Task: estimate the DFT-HSE06 result for tetragonal Cs<sub>3</sub>Ba<sub>2</sub>Pa<sub>3</sub>O<sub>11</sub> (P4/mmm).
Answer: calculated band gap 3.82 eV

Q: What does DFT-r2SCAN give for Ca5Te3O14 (Cmce)?
A: The density is 4.71 g/cm³, the energy above competing phases is -7 meV/atom and the cohesive energy is 4.86 eV/atom.

Q: What does r²SCANh give for MgAl2O4 spinel (Fd-3m)?
A: The calculated band gap is 7.16 eV.

Task: estimate the DFT-HSE06 result for Na2BaSnS4 (I-42d).
Answer: calculated least direct gap 2.90 eV
As measured, Na2BaSnS4 (I-42d) has a band gap of 3.27 eV (tetragonal, single crystal).

Task: estimate the DD-r²SCANH with spin-orbit coupling result for Lu2TeO6 (P21212).
Answer: excess of the least direct gap over the band gap by DD-r2SCANH 0.20 eV

Task: estimate the DFT-PBE result for K2NiF4-type Eu<sub>2</sub>TiO<sub>4</sub>.
Answer: density 7.30 g/cm³, energy above competing phases -4 meV/atom, cohesive energy 6.16 eV/atom and states at Fermi level 0.55 per eV per atom

Task: estimate the DFT-PBE result for monoclinic LTB (Li<sub>2</sub>B<sub>4</sub>O<sub>7</sub>) (C2).
Answer: calculated band gap 7.32 eV
In experiments on Li2B4O7 (I41cd), the optical gap is 7.3 eV (absorption edge).

Q: What does DFT-r2SCAN give for orthorhombic lutetium oxyhydroxide (LuO(OH)) (Pnma)?
A: The calculated band gap is 5.54 eV.

Task: estimate the r²SCAN+rVV10 result for triclinic CuScWCl<sub>7</sub> (P-1).
Answer: volume 22.4 Å³/atom

Q: What does r²SCAN+rVV10 give for tetragonal KSr<sub>2</sub>GdTe<sub>4</sub> (I4/mmm)?
A: The largest atomic moment is 7.03 μB, the magnetisation is 0.00 T and the lead of parallel spins over the best other order is -5 meV per magnetic atom.

Task: estimate the DFT-r2SCAN result for LiSnAs (P63mc).
Answer: magnetic moment 0.00 μB/atom

Q: What does DFT-PBE give for D022 titanium trialuminide?
A: The magnetic moment is 0.00 μB/atom.